Computed values

Compound	Case	Method	Remark	Surface distortion energy [eV]	Adsorbate deformation energy [eV]	Interaction energy of the strained adsorbate and surface in the distortion/interaction analysis [eV]	Nonlocal vdW term of the adsorption energy [eV]
RuCp2 adsorbed on Si(111), with one OH on each top Si atom	molecular adsorption, coverage 0.87 nm⁻²	r2SCAN+rVV10	an idealized termination	0.23	0.02	-0.86	-0.42